C5H6O2N2 [Ibam, No. 72]
functional: r²SCAN+rVV10
ΔH_f: -0.38 eV/atom

ZnBeS2 [Pna2_1, No. 33]
functional: DFT-HSE06
magnetic moment per atom: 0.00 Bohr magnetons per atom

CaBeAlPN4(0001) surface [P3_1, No. 144]
functional: DFT-r2SCAN
surface energy σ: 1.86 J/m2

Ag2SnF6 [P-31m, No. 162]
functional: r²SCAN+rVV10
DOS effective mass of electrons m_de: 0.47 m_0
hole DOS mass: 13.27 m_0
smallest principal value of the conduction-band effective mass tensor: 0.47 m_0
largest principal value of the conduction-band effective mass tensor: 0.48 m_0
magnitude of the exchange splitting of the conduction band edge: 0.00 eV
minimum splitting between the top two valence bands near the VBM: 0.00 eV

ordered AcSe0.5S0.5(10-17) surface [R-3m, No. 166]
functional: DFT-r2SCAN
surface energy σ: 0.76 J/m2

SbO2F [P2_1/c, No. 14]
functional: DFT-HSE06
magnetic moment per atom: 0.00 Bohr magnetons per atom

CoFe2O4 [P4122]
functional: r²SCAN+U
V/N: 10.6 A^3/atom

CaNi5 [Cmcm, No. 63]
functional: DFT-r2SCAN
remark: another defect is cheaper
minimum anti-site pair energy: 2.55 eV